Calculated properties

Compound, Method, Result
Rh(110)/LaGaO3(001) interface, r2SCAN+rVV10, smallest cross-interface atomic separation 1.97 Å; interface dipole barrier 0.137 eV
Fm-3m Pt(110) on Pbcn W2C(101), r2SCAN+rVV10, ideal work of separation (W_sep) 5.57 J/m2; smallest cross-interface atomic separation 2.15 Å; Φ(Pt) − Φ(W2C) 1.19 eV